Computed values

ωB97M-V/SMD//B3LYP-D4 with no outer waters gives aqueous [AgCl2]⁻ (linear, singlet) a HOMO energy of -9.376 eV, a LUMO energy (may be a diffuse state) of 0.691 eV, a continuum solvation energy of -198.8 kJ/mol and a dipole moment (about the center of mass) of 0.00 D.
ωB97M-V/SMD//B3LYP-D4 with no outer waters predicts that [NbOF$_{3}$(OH)$_{2}$]²⁻ in aqueous solution (geometry: octahedral, multiplicity: 1) has a HOMO energy of -10.337 eV, a LUMO energy (may be a diffuse state) of 0.952 eV, a continuum solvation energy of -877.4 kJ/mol and a dipole moment (about the center of mass) of 3.66 D.
ωB97M-V/SMD//B3LYP-D4 with no outer waters gives [GeF(OH)$_{3}$(H$_{2}$O)] in aqueous solution (TBPY-5 geometry, singlet spin state) a HOMO energy of -11.513 eV, a LUMO energy (may be a diffuse state) of 0.501 eV, a continuum solvation energy of -95.8 kJ/mol and a dipole moment of 6.51 D.
ωB97M-V/SMD//B3LYP-D4 with no outer waters gives [Al(C$_{4}$H$_{5}$NO$_{4}$)(H$_{2}$O)$_{3}$]⁺ in aqueous solution (octahedral, singlet, ligand bound by 1 amine N and 2 carboxyl O; ligand, in any protonation state: iminodiacetate) a HOMO energy of -10.416 eV, a LUMO energy (may be a diffuse state) of 0.447 eV, a continuum solvation energy of -445.8 kJ/mol and a dipole moment (about the center of mass) of 8.93 D.
ωB97M-V/SMD//B3LYP-D4 with no outer waters predicts that [Fe(CH$_{3}$O$_{3}$S)(H$_{2}$O)$_{5}$]²⁺(aq) (octahedral, sextet, ligand bound by 1 sulfuryl O; ligand, in any protonation state: methanesulfonate) has a HOMO energy of -11.276 eV, a LUMO energy (may be a diffuse state) of -2.390 eV, a continuum solvation energy of -1022.4 kJ/mol and a dipole moment (about the center of mass) of 24.11 D.
ωB97M-V/SMD//B3LYP-D4 with no outer waters predicts that aqueous [In(C4H4O6)(OH)(H2O)2] (distorted octahedral, singlet, ligand bound by 1 alcohol OH and 2 carboxyl O, protonated at alcohol O and coordinated alcohol O; ligand, in any protonation state: L-tartrate) has a HOMO energy of -10.077 eV, a LUMO energy (may be a diffuse state) of 0.237 eV, a continuum solvation energy of -283.6 kJ/mol and a dipole moment of 22.86 D.
ωB97M-V/SMD//B3LYP-D4 with no outer waters predicts that the aqueous species Au(C$_{2}$H$_{3}$N$_{3}$)(H$_{2}$O)$_{3}$³⁺ (square planar, singlet, ligand bound by 1 ring N, protonated at ring N; ligand, in any protonation state: 1,2,4-triazole) has a HOMO energy of -11.612 eV, a LUMO energy (may be a diffuse state) of -2.846 eV, a continuum solvation energy of -1892.6 kJ/mol and a dipole moment (about the center of mass) of 6.09 D.
ωB97M-V/SMD//B3LYP-D4 with no outer waters gives aqueous [Fe(H3SiO4)(OH)(H2O)4]⁺ (octahedral, sextet, ligand bound by 1 O, protonated at O ×3; ligand, in any protonation state: silicate) a HOMO energy of -10.665 eV, a LUMO energy (may be a diffuse state) of -0.895 eV, a continuum solvation energy of -358.9 kJ/mol and a dipole moment (about the center of mass) of 12.67 D.